DFT results

1. Mo(110) (clean surface), inhibitor layer of 2,2,6,6-tetramethyl-3,5-heptanedione (enol) (bound by Hthd → C11H19O2* + ½ H2), surface cell area 1.54 nm², 0.7 molecules nm⁻²: r2SCAN+rVV10 work function (WF) 3.76 eV
2. Al2 Cu1 (I4/mcm), freestanding 0.99 nm thick membrane with (110) surface orientation, made, atomic layers: 9, termination: Al on both faces, as-cut spacing to next Al layer: 1.35 Å, adsorbate: ordered O on top face, coverage: 4.9 atoms/nm²: RPBE on rescaled r2SCAN geometries (remark: this method missed its lab check on elements' work functions) average work function of the top and bottom surfaces 4.80 eV
3. initially bare Al(111), after adsorbing 4.8 O per nm², 0.83 nm² cell: r2SCAN+rVV10 (remark: this method missed its lab check on level shifts) surface work function 4.17 eV, ΔΦ relative to the unmodified surface -0.02 eV
4. CN-covered Al-terminated RuAl(100), surface cell area 1.07 nm²: rev-vdW-DF2 (remark: at best metastable in rev-vdW-DF2; may be far too high, as forms that rebuild the surface were set aside) Φ at 14.9 adsorbates per nm² 9.21 eV, average Bader charge per adsorbate at a coverage of 14.9 nm⁻² -0.98 e
5. Al1 Co1 (Pm$\bar{3}$m), freestanding 1 nm thick membrane with (110) surface orientation, made, 5 monolayers: r2SCAN on rescaled PBEsol geometries (remark: this method missed its lab check on elements' work functions) WF 4.92 eV
6. NH$_{2}$ on NiAl(110) with mixed Al/Ni termination, surface cell area 0.94 nm²: rev-vdW-DF2 Φ at 1.1 adsorbates per nm² 4.39 eV, average Bader charge per adsorbate at a coverage of 1.1 nm⁻² -0.85 e, Φ at 4.3 adsorbates per nm² 3.46 eV, average Bader charge per adsorbate at a coverage of 4.3 nm⁻² -0.69 e, Φ at 6.4 adsorbates per nm² 2.95 eV, average Bader charge per adsorbate at a coverage of 6.4 nm⁻² -0.70 e
7. W(110) (clean surface), inhibitor layer of isopropanol (bound by iPrOH → C3H7O* + ½ H2), surface cell area 1.48 nm², 0.7 molecules nm⁻²: r2SCAN+rVV10 work function (WF) 4.32 eV
8. Co1 Si2 (Fm$\bar{3}$m), freestanding 1.84 nm thick membrane with (111) surface orientation, made, 18 atomic layers thick, Si surface and Co subsurface layers on each side, 0.77 Å apart before relaxation: RPBE on rescaled r2SCAN geometries (remark: this method missed its lab check on elements' work functions) WF 5.00 eV
9. bare Ir(111) following nitrogen adsorption, 7.9 × 10¹⁴ cm⁻² N added, 0.76 nm² surface cell: r2SCAN+rVV10 (remark: this method missed its lab check on level shifts) surface work function 6.25 eV, ΔΦ relative to the unmodified surface 0.60 eV
10. Ru(0001) (clean surface), full inhibitor layer of C6H6 (bound by C6H6 → C6H6*), surface cell area 1.57 nm², 2.5 molecules nm⁻²: r2SCAN+rVV10 work function (WF) 3.48 eV
11. Si2 Ti1 (Fddd), isolated [100] nanowire with a diameter of 0.75 nm, made, bulk lattice parameters ordered a < b < c, periodic unit Ti$_{5}$Si$_{10}$ with 15 atoms: RPBE on rescaled r2SCAN geometries (remark: this method missed its lab check on elements' work functions; partly reconstructed from the ideal cut) WF 4.27 eV
12. Rh1 Si1 (Pnma), freestanding 0.32 nm thick membrane with (001) surface orientation, made, 4 atomic layers thick, Si surface and Rh subsurface layers on each side, 0.93 Å apart before relaxation: PBEsol on rescaled r2SCAN geometries (remark: this method missed its lab check on elements' work functions; the relaxation wasn't fully converged) WF 4.78 eV